Formula  Symmetry  System  Method  Λ_median of heat-carrying phonons [nm]  Thermal-conductivity-weighted median phonon group velocity [km/s]  τ_median of heat-conducting phonons [ps]
Ca3Lu4O9  R3  at 300 K  DFT (r2SCAN)  55  2.8  14
CsLuS2  R-3m, #166  at 300 K  r²SCAN+rVV10  29  1.9  15
BaSnS2  P2_1/c, #14  at 300 K  r²SCAN+rVV10  14  1.5  8.4
Cs2La2CeS6  C2/m, #12  at 600 K  r²SCAN+rVV10  5.4  2.0  3.2
Na4Al3Si3O12Cl  P-43n, #218  at 300 K  DFT (r2SCAN)  75  3.2  17
NaBaBi  P-62m, #189  at 600 K  r²SCAN+rVV10  12  1.5  8.6
L12 FeNi3  -  at 300 K  DFT (r2SCAN)  19  2.6  7.3
Mn5O9F  P1, #1  at 300 K  r²SCAN+U+rVV10  71  4.9  15
GeAs  R3m, #160  at 300 K  r²SCAN+rVV10  150  2.4  54
Ca2CrTaO6  P21/c  at 600 K  r²SCAN+U  22  3.5  5.0
CrGeTe3  R-3, #148  at 300 K  r²SCAN+rVV10  94  2.0  45
spinel CdFe2O4  Fd-3m, #227  at 300 K  r²SCAN+U  79  3.0  21
BiTeO4  C2, #5  at 300 K  DFT (r2SCAN)  4.0  1.6  3.0
Mg4B6O12Se  I-43m, #217  at 300 K  DFT (r2SCAN)  110  4.4  20
Na2UTe2O10  C2/m, #12  at 300 K  DFT (r2SCAN)  9.7  2.5  4.5
Ba2RhO4  I41/acd  at 300 K  DFT (r2SCAN)  13  2.4  5.8